Computed values

We ran r²SCAN+rVV10 on thiophene adsorbed on 4H-SiC(0001), with one OH on each top Si atom (not dissociated, surface concentration 1.02E14 cm-2) (remark: an idealized termination) and found that its shortest adsorbate-surface C(ads)···H(surf) contact (non-bonded) is 2.53 Å.